Simulation summary

Calculations on SnZrSi2O8 (P2/c) (2/2 superlattice) with MACE-MPA-0+D3(BJ) (machine-learned potential) yield a bulk elastic modulus of 218 GPa.
Calculations on Mn4Fe2Pb3Ge3 (Pmmm) (1 + 1 superlattice) with PET-OMat-S (machine-learned potential) yield a bulk elastic modulus of 83 GPa.
Calculations on Zn2Ni2Ge (P-3m1) with MACE-MPA-0 (machine-learned potential) yield a bulk elastic modulus of 120 GPa.
Calculations on Bi2Yb4O (I4/mmm) with SevenNet-l3i5 (machine-learned potential) yield a bulk elastic modulus of 53 GPa.
Calculations on Ti2Pt2CuPdAu2 (P-4m2) (1 + 1 superlattice) with SevenNet-l3i5 (machine-learned potential) yield a bulk elastic modulus of 176 GPa.
With rigid-ion Morse (force field), we obtain for CuLiSrO2 (Imma) (1/1 superlattice) (remark: doubtful: it relaxed to a cell whose proportions differ from the given one's by over 8%) a bulk elastic modulus of 62 GPa.
With PET-OMat-S (machine-learned potential), we obtain for Cu2MoTi3 (P4/mmm) a bulk elastic modulus of 132 GPa.
With PET-OMat-S (machine-learned potential), we obtain for Al2ZnCu4Mn (P4/mmm) a bulk elastic modulus of 120 GPa.
With SevenNet-l3i5 (machine-learned potential), we obtain for NiAu2Li2 (P4/mmm) (1/1 superlattice) a bulk elastic modulus of 68 GPa.
With r²SCAN, we obtain for CdHgSe2 (P-4m2) (1 + 1 superlattice) a bulk elastic modulus of 51 GPa.
Calculations on Os2Y (Fd-3m) with r²SCAN yield a bulk elastic modulus of 224 GPa.
With PET-MAD-S 1.6 (machine-learned potential), we obtain for AuPtAg4 (P-3m1) (1/1 superlattice) a bulk elastic modulus of 116 GPa.
With PET-OMat-S (machine-learned potential), we obtain for Ga2WNb2Ta (P4mm) (1/1 superlattice) a bulk elastic modulus of 176 GPa.
Calculations on cubic ceric oxide with PET-OMat-S (machine-learned potential) yield a bulk elastic modulus of 174 GPa. When it is measured, the bulk modulus is 230 GPa (fluorite).
With PET-OMat-S (machine-learned potential), we obtain for TaCu2Pd (Pmmn) a bulk elastic modulus of 170 GPa.
With PBEsol, we obtain for SnZnHf4 (P4/mmm) (1/1 superlattice) a bulk elastic modulus of 112 GPa.